DFT results

LDA gives C<sub>12</sub>H<sub>12</sub>N<sub>2</sub>O<sub>2</sub> in P-1 (external pressure of 3 GPa) a volume of 7.2 Å³/atom.
r2SCAN predicts that Au2CdGeSe3Te in Cm has a volume of 27.2 Å³/atom.
r2SCAN predicts that Ga<sub>4</sub>TaNb<sub>3</sub>O<sub>16</sub> in C2 (uniaxial [001] strain of -1.2%) has a volume of 10.6 Å³/atom.
r2SCAN predicts that Nb<sub>7</sub>Ge in I4/mmm has a volume of 17.7 Å³/atom.
PBEsol gives Cu<sub>8</sub>GaGe<sub>2</sub> in Immm a volume of 12.7 Å³/atom.
OFR2 gives SrNiO<sub>3</sub> in P6<sub>3</sub>mc a volume of 11.8 Å³/atom.
MACE-MPA-0 (machine-learned potential) gives TaNb<sub>3</sub>Mo<sub>3</sub>Al in R3 (under biaxial strain of -0.75% in the (11-20) plane) a volume of 16.9 Å³/atom.
SevenNet-l3i5 (machine-learned potential) gives InAl<sub>6</sub>P<sub>7</sub> in R3m a volume of 21.5 Å³/atom.